Simulation summary

rhombohedral ordered Rb1.5KLi0.5Sb in R-3m, no. 166 by HSE06 => elastic modulus C13 2.60 GPa, elastic modulus C33 31.07 GPa, elastic modulus C44 2.69 GPa, ν_VRH 0.301, polycrystalline longitudinal elastic wave velocity vl 2.620 km s⁻¹, shear sound speed (polycrystalline) 1.398 km s⁻¹
rhombohedral Sc2Se2S in R3m, no. 160 by r2SCAN+rVV10 => elastic modulus C13 13.25 GPa, elastic modulus C33 45.08 GPa, elastic modulus C44 10.53 GPa, ν_VRH 0.256
Be2STe in I-42d by PBEsol => elastic modulus C13 51.80 GPa, elastic modulus C33 125.2 GPa, elastic modulus C44 65.57 GPa, ν_VRH 0.222, polycrystalline longitudinal elastic wave velocity vl 5.902 km s⁻¹, shear sound speed (polycrystalline) 3.530 km s⁻¹
rhombohedral Ti3CrTe6 in R-3, no. 148 by PBEsol => elastic modulus C13 33.56 GPa, elastic modulus C33 81.85 GPa, elastic modulus C44 61.85 GPa, highest spin magnetic moment among all atomic sites 2.685 μB, ν_VRH 0.181, polycrystalline longitudinal elastic wave velocity vl 4.043 km s⁻¹
tetragonal MgY2 in I4/mmm, no. 139, using the MgLa2 cell parameters by PBEsol => elastic modulus C13 22.35 GPa, elastic modulus C33 40.56 GPa, elastic modulus C44 31.49 GPa, ν_VRH 0.215, polycrystalline longitudinal elastic wave velocity vl 3.943 km s⁻¹, shear sound speed (polycrystalline) 2.375 km s⁻¹
Ru2FeNiAl4 in P4mm by PBEsol => elastic modulus C13 140.4 GPa, elastic modulus C33 324.3 GPa, elastic modulus C44 129.1 GPa, highest spin magnetic moment among all atomic sites 0.515 μB, ν_VRH 0.266, polycrystalline longitudinal elastic wave velocity vl 6.954 km s⁻¹
Li5PTe in P4/mmm, on the lattice of Li5PSe by PBEsol => elastic modulus C13 40.69 GPa, elastic modulus C33 88.08 GPa, elastic modulus C44 58.11 GPa, ν_VRH 0.223, polycrystalline longitudinal elastic wave velocity vl 5.824 km s⁻¹, shear sound speed (polycrystalline) 3.479 km s⁻¹
AlB2-type niobium diboride by r2SCAN => elastic modulus C13 193.6 GPa, elastic modulus C33 438.9 GPa, elastic modulus C44 229.3 GPa, ν_VRH 0.210, polycrystalline longitudinal elastic wave velocity vl 9.185 km s⁻¹, shear sound speed (polycrystalline) 5.563 km s⁻¹
hexagonal titanium monoselenide (TiSe) in P-6m2, no. 187, using the ZrSe cell parameters by PBEsol => elastic modulus C13 22.92 GPa, elastic modulus C33 150.5 GPa, elastic modulus C44 66.68 GPa, ν_VRH 0.127, polycrystalline longitudinal elastic wave velocity vl 4.912 km s⁻¹, shear sound speed (polycrystalline) 3.212 km s⁻¹
rhombohedral CoCu6 in R-3, no. 148 by r2SCAN => elastic modulus C13 98.63 GPa, elastic modulus C33 286.8 GPa, elastic modulus C44 53.36 GPa, highest spin magnetic moment among all atomic sites 1.889 μB, ν_VRH 0.329, polycrystalline longitudinal elastic wave velocity vl 5.143 km s⁻¹
tetragonal YCrNi6 in P4/mmm, no. 123 by LDA => elastic modulus C13 147.8 GPa, elastic modulus C33 277.1 GPa, elastic modulus C44 87.91 GPa, highest spin magnetic moment among all atomic sites 1.295 μB, element-resolved orbital moment for the most magnetic element 0.001 μB, ν_VRH 0.312
tetragonal ScMn2Al4 in I4/mmm, no. 139, using the ScMn2Ga4 cell parameters by PBEsol => elastic modulus C13 37.04 GPa, elastic modulus C33 308.7 GPa, elastic modulus C44 70.16 GPa, highest spin magnetic moment among all atomic sites 1.927 μB, ν_VRH 0.243, polycrystalline longitudinal elastic wave velocity vl 7.338 km s⁻¹